Crystal; Space group; System; Functional; Ionization potential (IP) [eV]
LaFI2; P63/mmc, no. 194; nanosheet, 4 monolayers; TASK; 6.96
Rb2HOBr; P21/m, no. 11; (010) facet, 11.0 Å slab; DFT-LDA; 4.73
Sr2AuBi; Fm-3m, no. 225; (110) facet, 8.3 Å slab; HSE12s; 3.15
VAlF5; Immm, no. 71; (001) facet, 3.8 Å slab; HSE06 hybrid DFT; 8.93